Computed values

When a Ga atom (bonded to 5 O; to 4 O without the defect; 3.44 Å from the defect) at interstitial H (charge -1; as H on metal; nearest metals Ga at 1.5 Å, Ga at 2.5 Å, Ga at 2.8 Å, Ga at 3.0 Å and Ga at 3.2 Å) in non-crystalline Ga2O3 is calculated with DFT-r2SCAN (remark: such values missed their lab check; a learned potential made the glass; usually not the lowest form at this charge; includes a lasting rearrangement of the glass), the C_Q(⁷¹Ga) is 17.5 MHz and the η (EFG) is 0.65. When a Ga atom (neighbours O at 1.81, 1.83, 1.87 and 1.99 Å; nearest metal In at 3.04 Å) in amorphous In-Ga-Zn-O (In:Ga:Zn = 3:2:1) (defect-free, quenched sample 3) is calculated with LAK ΔSCF on r2SCAN geometries (remark: not checked against measurements; a learned potential made the glass), the Ga 2p BE shift vs. mean Ga BE of the defect-free film is 0.32 eV. We ran DFT-r2SCAN on an In atom (bonded to 6 O; to 5 O without the defect; 3.56 Å from the defect) at an O vacancy with one H 2.5 Å away (charge -1; as H on metal; the missing O was bonded to 3 In; the metals nearest to the vacant site are In at 1.9 Å, In at 2.2 Å, In at 2.4 Å, In at 2.5 Å and Ga at 3.6 Å) in amorphous In-Ga-Zn-O (In:Ga:Zn = 5:1:6) (remark: such values missed their lab check, which had only other elements; a learned potential made the glass; it may ionize in a larger cell; metals trap two of the electrons, and in HSE06 such forms are almost never as stable as charge +1; includes a lasting rearrangement of the glass) and found that its ¹¹⁵In quadrupole coupling C_Q (eQV_zz/h) is -124 MHz and its η (EFG) is 0.89. We ran harmonic transition-state theory on r2SCAN+rVV10//rev-vdW-DF2 on the formation of Ir(1,5-COD)* and cyclo[C(CH2)CHCHCHCH]* from Ir(cyclo[C(CH2)CHCHCHCH])(1,5-COD)* on Ir(100) (cod: 1,5-cyclooctadiene) (remark: the same calculation in rev-vdW-DF2 missed its lab check on barriers) and found that its log10 k_b (s⁻¹ per site, unit coverages) at 300 °C is -0.3. When a pair made of a titanium-on-zirconium substitution and a calcium-on-zirconium substitution in monoclinic ZrO2 (No. 14) (charge -1, spin 1/2, about C1 symmetry, nucleus: Zr with 7 O at 2.05 to 2.22 Å, 2.2 Å from the atom with the most spin) is calculated with DFT-HSE06 (remark: this charge is never the stable one; the isotropic part lacks core polarization), the b(⁹¹Zr) (axial hf coupling, A∥ = a + 2b) is 0.36 MHz. We ran DFT-r2SCAN on iron diffusing by the vacancy mechanism in NiSi2 (No. 225) (on Ni's site, paired with a vacancy of Ni) (remark: not checked against measurements) and found that its impurity–vacancy binding energy (positive if attractive) is -0.01 eV. We ran r2SCAN on r2SCAN+rVV10 geometries on an N atom (bonded to H and 2 C, and to Ti of the surface) of intact adsorbed HNMe2 on bare anatase TiO2(101) (coverage 0.86 per nm²) and found that its ground-state Bader charge of N is -1.22 e, its Bader atomic charge q(N) in the core-hole final state, hole charge counted is -1.21 e and its adsorbate Bader electron gain in the core-hole state (overstates charge transfer) is 0.17. We ran DFT-r2SCAN on a Zn atom (bonded to 4 O; 3.25 Å from the defect) at an O vacancy holding one H (charge -1; as H on metal; the missing O was bonded to 3 In and 1 Ga; nearest metals In at 2.0 Å, Ga at 2.1 Å, In at 2.2 Å, In at 2.2 Å and Zn at 3.3 Å) in amorphous In-Ga-Zn oxide (In:Ga:Zn = 3:1:2) (remark: not checked against measurements; a learned potential made the glass; it may ionize in a larger cell; metals trap two of the electrons, and in HSE06 such forms are almost never as stable as charge +1; without the cell's charged background, about 0.2 eV higher per unit of positive charge; with the core hole its sign may differ) and found that its initial-state ΔBE(Zn 1s) vs. the Zn mean in the defect-free film is -0.27 eV and its Zn 1s binding energy shift in the initial-state approximation, relative to the same atom without the defect is -0.20 eV. We ran (RPA+rSE)@PBEsol//r2SCAN+rVV10 on the reaction 1/2 H2(g) → H(surface) on 4H-SiC(000-1), with one H on each top C atom, after adsorbing 8.1 H per nm² (0.98 nm² cell) (remark: r2SCAN+rVV10 missed its lab check on metals; a rebuilt layer, which a real surface needn't reach; on the hexagonally stacked one of this polytype's two terraces) and found that its average ΔE of reaction over the coverage range from zero to the present coverage is 0.16 eV. When a pair made of an yttrium-on-hafnium substitution and a scandium-on-hafnium substitution in monoclinic HfO2 (No. 14) (in its lowest form at each charge) is calculated with DFT-HSE06 (remark: not checked against measurements), the minimum principal component of the elastic dipole tensor for q = 0 (positive = expansive) is 5.2 eV, the intermediate principal elastic dipole component, charge 0 (sign convention: positive = expansive) is 9.8 eV and the largest principal value of the elastic dipole tensor in charge state 0 (positive for lattice expansion) is 16.0 eV. When an As vacancy with added F near the interface of Al2O3 on As-terminated GaAs(001) (0.7 Å into the GaAs from interface 1, the upper As-terminated (001) face of GaAs against Al2O3) is calculated with HISS (remark: one site in one model; includes a wider rearrangement of the stack; the defect moves or rebonds away from this site; its depth differs with its charge; not checked against measurements), the F binding energy E_b (free-atom reference, positive if bound, E_F at GaAs midgap) is 6.45 eV and the binding energy relative to an isolated F atom with the Fermi level at the conduction band minimum of GaAs (positive = bound) is 5.64 eV. When one impact of a neutral 50 eV Ar atom on α-cristobalite SiO2 (101) with 4.9 Q3 silanols/nm², after 4.9 HCl/nm² was added (incident along the normal, aimed at a point 0.1 Å from the highest Si atom, on a line that passes 1.42 Å from Cl 2.3 Å above the top and 0.07 Å from H 0.8 Å above the top, slab at 0 K, at the moment of the greatest force on the projectile) is calculated with r2SCAN+rVV10 on r2SCAN geometries (remark: not checked against measurements; one trajectory, not a mean), the potential energy relative to the slab at rest and the projectile at infinity is 12.55 eV. When an N atom (in C2H6N; bonded to 2 C, and to Al of the surface) of reacted Sn(NMe2)4 (split into C6H18N3Sn (on Al) and C2H6N (on Al)) on bare Al(111) (coverage 0.91 per nm²) is calculated with r2SCAN ΔSCF on r2SCAN+rVV10 geometries (remark: its lab check passed, but had no case like this; other products may be lower), the N 1s core-level binding energy (CLBE, Fermi-level reference, aligned to one measured peak) is 397.52 eV. When an O atom (neighbours Ga at 1.84 Å (which has 4 O), In at 2.03 Å (4 O), In at 2.23 Å (4 O); 3.54 Å from the defect) at an O vacancy (charge 0; the missing O was bonded to 1 In and 2 Ga; nearest metals In at 1.6 Å, Ga at 1.7 Å, Ga at 2.4 Å, Ga at 3.2 Å and Ga at 3.7 Å) in amorphous indium gallium oxide with an atomic In:Ga ratio of 1:2 is calculated with LAK with a full core hole on r2SCAN geometries (remark: such values missed their lab check; a learned potential made the glass), the chemical shift of the O K absorption edge onset vs. the same atom with the defect absent is -0.80 eV and the O K-edge NEXAFS centroid shift referenced to the same atom without the defect is -0.03 eV. We ran DD-PBE0 on HSE06 geometries on a pair made of a zinc-on-aluminum substitution and a sulfur-on-nitrogen substitution in wurtzite AlN (No. 186) (charge +1, spin 1/2, about Cs symmetry, nucleus: Al with 4 N at 1.89 to 1.91 Å, 1.91 Å from the atom with the most spin) and found that its ²⁷Al quadrupolar coupling constant is 3.54 MHz and its net unpaired spin inside the atomic Voronoi polyhedron is -0.004 electrons. We ran ωB97M-V/SMD//B3LYP-D4 on HCl-mediated Sc–O bond scission in the Sc2O3 model cluster ScCl2(H2O)-OSc(OH)2(H2O) in water (3 further explicit waters, etchant at 1 mol/L, its parts already together, a path on which the metal first binds the new group) (remark: this method missed its lab check; includes the metal's uptake of water; the metal may hold too few waters; forms with a further bridge, which can be much lower, were left out) and found that its Gibbs free energy of the reactant complex relative to the separated reactants at 25 °C is -127.3 kJ mol⁻¹, its Gibbs free energy change at 25 °C from the separated reactants to transition state 1 (Sc-Cl bond-forming step) is -112.2 kJ mol⁻¹, its Gibbs free energy change from the separated reactants to the bond-intact intermediate bearing a new non-water ligand on the metal center at 25 °C is -153.1 kJ mol⁻¹, its ΔG‡(TS2) with respect to the separated reactants for Sc–O bond scission at 25 °C is -91.0 kJ mol⁻¹ and its relative Gibbs energy of the post-reaction complex (25 °C, separated reactants as zero) is -115.9 kJ mol⁻¹. We ran PBEsol on HSE06 geometries on a Si dangling bond (backed by three O) (charge +1; 5.7 Å into the amorphous SiO2 from the interface; nearest its centre are Si at 0.0 Å, O at 1.5 Å and O at 1.5 Å) in a stack of nitrided SiO2 on Si0.75Ge0.25(110) strained to Si (remark: atoms' shifts narrowly missed their lab check; one small model of the interface) and found that its initial-state O 1s binding energy shift due to the defect, for a single atom 3.2 Å from the defect centre is 0.79 eV, its initial-state O 1s binding energy shift due to the defect, for a single atom 3.3 Å from the defect centre is 0.70 eV, its initial-state O 1s binding energy shift due to the defect, for a single atom 3.5 Å from the defect centre is 0.88 eV, its defect-induced initial-state O 1s binding-energy shift for one atom 3.6 Å from the defect center (lower-valued of 2 site types at that distance) is 0.67 eV, its defect-induced chemical shift of the oxygen 1s binding energy (initial state, one atom, higher-valued of 2 environments at 3.6 Å from the defect centre) is 0.83 eV and its mean initial-state O 1s core-electron binding energy shift (ΔCEBE) induced by the defect on 3 atoms lying 3.8 Å from its centre is 0.76 eV. We ran r2SCAN ΔSCF on a pair made of interstitial beryllium and a boron-on-gallium substitution in alpha-GaN (charge 0, atom: N with 1 B at 1.44 Å, 1 Be at 1.64 Å and 2 Ga at 1.97 Å, 1.4 Å from the defect) (remark: such values missed their lab check) and found that its ΔE_B(N 1s) relative to the perfect crystal is -0.06 eV, its initial-state contribution to the N 1s core-level shift relative to the perfect crystal is -0.31 eV and its final-state contribution to the N 1s core-level shift relative to the perfect crystal is 0.25 eV. We ran rev-vdW-DF2 on an ordered monolayer of the alcohol C4H10O (R-OH → RO* + ½ H2, R = butyl) on pristine TiN(100) (3.2 molecules per nm², 2 per cell) (remark: this kind of calculation missed its lab check; such tilts were far too large) and found that its average tail tilt angle from the surface normal is 81 deg. We ran DD-RSH-CAM on interstitial P in cubic La2O3 (Ia-3) (remark: a lower state may be missing; r2SCAN misplaces the host's 4f levels; an unsure finite-size correction; the host's gap may be too wide; this method missed its lab check) and found that its (5+/3+) defect level above the top of the valence band is 3.81 eV and its (5+/3+) defect level below the bottom of the conduction band is 2.41 eV. We ran ωB97M-V/SMD//B3LYP-D4 on the first intermediate in the aqueous cleavage of the Si-H bond of Si(OSiH3)(SiH3)2-H (a cluster model of silicon's native oxide) by HF with H3O⁺ (3 further explicit waters, etchant at 1 mol/L, its parts already together, associative path; at this point: adduct) and found that its Wiberg index of the scissile Si–H bond to the leaving group is 0.92, its IAO atomic charge at the Si centre is 0.67 e, its q_IAO(leaving H) is -0.14 e and its bond order (Wiberg) of the new Si–F linkage is 0.47. We ran r2SCAN+rVV10 on the reaction In-O + HBr → In-Br + H-O of one molecule with one In-O bond in amorphous In2O3 (at one 2.06 Å bond picked for a low transition state, with the attacked In bonded to 5 O, and the leaving O to 3 In at angles of 119° and 122° to the bond) (remark: this method missed its lab check on reaction energies; a learned potential made the glass; other bonds change too; the search is unsure in glasses with a metal; the molecule falls apart with no barrier; the attacked bond doesn't fully break; includes a lasting rearrangement of the glass) and found that its ΔE_r with respect to the isolated gas molecule and the empty glass host (exothermic if < 0) is 0.24 eV. We ran DFT-r2SCAN on an O atom (bonded to 1 Ga and 2 Zn at 1.80 to 1.98 Å) in amorphous gallium zinc oxide with an atomic Ga:Zn ratio of 1:5 (defect-free, quenched sample 3) (remark: such values missed their lab check; a learned potential made the glass) and found that its C_Q(¹⁷O) is 4.84 MHz and its η (EFG) is 0.58. When the etch step (*Si)(*SiH)2SiH + Cl2(g) → (*SiH)2SiHCl + *SiCl (Cl2 breaking the Si-Si back bond) on hydrogen-terminated silicon (110) with one Si-H bond per top-layer atom (1.25 nm² cell) is calculated with r2SCAN+rVV10 (remark: not checked against measurements), the energy of reaction (infinitely separated reactants to product) is -2.51 eV.